Within GGA-PBEsol, ordered In₀.₅Ga₀.₅As₀.₅Sb₀.₅ in R3m (uniaxial strain ε = +1.5% along [112̄0]) is found to have a theoretical band gap of 0.00 eV.